Computed values

Q: What does Boltzmann equation in the hybrid HSE06, with Mg's mass set to 65.4 give for rhombohedral MgAl10O16 (magnesium aluminum oxide) (space group R3m, No. 160) (temperature: 300, grain: 20, mass of: Mg, mass: 65.4)?
A: The share of the lattice thermal conductivity that is tunnelling between modes at 300 K by the Boltzmann equation in HSE06, with one element's mass changed is 6.82 %, the share of the heat-carrying phonons' scattering that is by four-phonon collisions at 300 K by the Boltzmann equation in HSE06, with one element's mass changed is 2.0 %, the free path beyond which half of the heat is carried at 300 K by the Boltzmann equation in HSE06, with one element's mass changed is 102.1 nm, the lattice thermal conductivity along a at 300 K by the Boltzmann equation in HSE06, with one element's mass changed is 20.91 W/(m K), the lattice thermal conductivity along b at 300 K by the Boltzmann equation in HSE06, with one element's mass changed is 20.91 W/(m K) and the lattice thermal conductivity along c at 300 K by the Boltzmann equation in HSE06, with one element's mass changed is 20.65 W/(m K).

Q: What does Boltzmann equation in the hybrid HSE06, with Al's mass set to 52 give for cubic BeAl2S4 (beryllium aluminum sulfide) (space group Fd-3m, No. 227) (temperature: 300, mass of: Al, mass: 52.0)?
A: The share of the lattice thermal conductivity that is tunnelling between modes at 300 K by the Boltzmann equation in HSE06, with one element's mass changed is 3.75 %, the share of the heat-carrying phonons' scattering that is by four-phonon collisions at 300 K by the Boltzmann equation in HSE06, with one element's mass changed is 3.8 %, the free path beyond which half of the heat is carried at 300 K by the Boltzmann equation in HSE06, with one element's mass changed is 80.3 nm, the lattice thermal conductivity along a at 300 K by the Boltzmann equation in HSE06, with one element's mass changed is 12.58 W/(m K), the lattice thermal conductivity along b at 300 K by the Boltzmann equation in HSE06, with one element's mass changed is 12.58 W/(m K) and the lattice thermal conductivity along c at 300 K by the Boltzmann equation in HSE06, with one element's mass changed is 12.58 W/(m K).

Task: estimate the Boltzmann equation in the hybrid HSE06, with Ge's mass set to 58.7 result for monoclinic CaCo2GeO6 (space group C2/m, No. 12) (temperature: 300, mass of: Ge, mass: 58.7).
Answer: share of the lattice thermal conductivity that is tunnelling between modes at 300 K by the Boltzmann equation in HSE06, with one element's mass changed 1.00 %, share of the heat-carrying phonons' scattering that is by four-phonon collisions at 300 K by the Boltzmann equation in HSE06, with one element's mass changed 4.0 %, free path beyond which half of the heat is carried at 300 K by the Boltzmann equation in HSE06, with one element's mass changed 36.3 nm, lattice thermal conductivity along a at 300 K by the Boltzmann equation in HSE06, with one element's mass changed 31.93 W/(m K), lattice thermal conductivity along b at 300 K by the Boltzmann equation in HSE06, with one element's mass changed 30.75 W/(m K) and lattice thermal conductivity along c at 300 K by the Boltzmann equation in HSE06, with one element's mass changed 8.74 W/(m K)

Q: What does Boltzmann equation in the hybrid HSE06, with Ge's mass set to 118.7 give for orthorhombic SnGeO4 (space group Cmmm, No. 65) (temperature: 300, grain: 20, mass of: Ge, mass: 118.7)?
A: The share of the lattice thermal conductivity that is tunnelling between modes at 300 K by the Boltzmann equation in HSE06, with one element's mass changed is 0.78 %, the share of the heat-carrying phonons' scattering that is by four-phonon collisions at 300 K by the Boltzmann equation in HSE06, with one element's mass changed is 3.3 %, the free path beyond which half of the heat is carried at 300 K by the Boltzmann equation in HSE06, with one element's mass changed is 65.1 nm, the lattice thermal conductivity along a at 300 K by the Boltzmann equation in HSE06, with one element's mass changed is 26.57 W/(m K), the lattice thermal conductivity along b at 300 K by the Boltzmann equation in HSE06, with one element's mass changed is 31.04 W/(m K) and the lattice thermal conductivity along c at 300 K by the Boltzmann equation in HSE06, with one element's mass changed is 36.96 W/(m K).

Task: estimate the Boltzmann equation in the hybrid HSE06, with Hf's mass set to 118.7 result for cubic RaHfO3 (radium hafnium oxide) (space group Pm-3m, No. 221) (temperature: 300, mass of: Hf, mass: 118.7).
Answer: share of the lattice thermal conductivity that is tunnelling between modes at 300 K by the Boltzmann equation in HSE06, with one element's mass changed 2.28 %, share of the heat-carrying phonons' scattering that is by four-phonon collisions at 300 K by the Boltzmann equation in HSE06, with one element's mass changed 7.0 %, free path beyond which half of the heat is carried at 300 K by the Boltzmann equation in HSE06, with one element's mass changed 23.0 nm, lattice thermal conductivity along a at 300 K by the Boltzmann equation in HSE06, with one element's mass changed 11.20 W/(m K), lattice thermal conductivity along b at 300 K by the Boltzmann equation in HSE06, with one element's mass changed 11.20 W/(m K) and lattice thermal conductivity along c at 300 K by the Boltzmann equation in HSE06, with one element's mass changed 11.20 W/(m K)

Q: What does Boltzmann equation in the hybrid HSE06, with Si's mass set to 72.6 give for triclinic AgGaSi2AsP3 (space group P1, No. 1) (temperature: 300, grain: 50, mass of: Si, mass: 72.6)?
A: The share of the lattice thermal conductivity that is tunnelling between modes at 300 K by the Boltzmann equation in HSE06, with one element's mass changed is 0.31 %, the share of the heat-carrying phonons' scattering that is by four-phonon collisions at 300 K by the Boltzmann equation in HSE06, with one element's mass changed is 8.0 %, the free path beyond which half of the heat is carried at 300 K by the Boltzmann equation in HSE06, with one element's mass changed is 343.3 nm, the lattice thermal conductivity along a at 300 K by the Boltzmann equation in HSE06, with one element's mass changed is 17.24 W/(m K), the lattice thermal conductivity along b at 300 K by the Boltzmann equation in HSE06, with one element's mass changed is 16.93 W/(m K) and the lattice thermal conductivity along c at 300 K by the Boltzmann equation in HSE06, with one element's mass changed is 16.23 W/(m K).

Q: What does Boltzmann equation in the hybrid HSE06, with Ba's mass set to 40 give for Ba2ScSbO6 (space group Fm-3m) (temperature: 300, mass of: Ba, mass: 40.0)?
A: The share of the lattice thermal conductivity that is tunnelling between modes at 300 K by the Boltzmann equation in HSE06, with one element's mass changed is 3.71 %, the share of the heat-carrying phonons' scattering that is by four-phonon collisions at 300 K by the Boltzmann equation in HSE06, with one element's mass changed is 11.4 %, the free path beyond which half of the heat is carried at 300 K by the Boltzmann equation in HSE06, with one element's mass changed is 30.9 nm, the lattice thermal conductivity along a at 300 K by the Boltzmann equation in HSE06, with one element's mass changed is 11.21 W/(m K), the lattice thermal conductivity along b at 300 K by the Boltzmann equation in HSE06, with one element's mass changed is 11.21 W/(m K) and the lattice thermal conductivity along c at 300 K by the Boltzmann equation in HSE06, with one element's mass changed is 11.21 W/(m K).

Q: What does Boltzmann equation in the hybrid HSE06, with Si's mass set to 9 give for tetragonal BeSiN2 (space group P-4m2, No. 115) (temperature: 300, mass of: Si, mass: 9.0)?
A: The share of the lattice thermal conductivity that is tunnelling between modes at 300 K by the Boltzmann equation in HSE06, with one element's mass changed is 0.01 %, the share of the heat-carrying phonons' scattering that is by four-phonon collisions at 300 K by the Boltzmann equation in HSE06, with one element's mass changed is 4.3 %, the free path beyond which half of the heat is carried at 300 K by the Boltzmann equation in HSE06, with one element's mass changed is 176.8 nm, the lattice thermal conductivity along a at 300 K by the Boltzmann equation in HSE06, with one element's mass changed is 523.07 W/(m K), the lattice thermal conductivity along b at 300 K by the Boltzmann equation in HSE06, with one element's mass changed is 523.07 W/(m K) and the lattice thermal conductivity along c at 300 K by the Boltzmann equation in HSE06, with one element's mass changed is 353.98 W/(m K).